Simulation summary

Task: estimate the DD-RSH-CAM with spin-orbit coupling result for BaCdSbF [P4/nmm].
Answer: theoretical band gap 0.92 eV

Task: estimate the r2SCAN+rVV10 result for CaPtCd [Pnma].
Answer: theoretical band gap 0.00 eV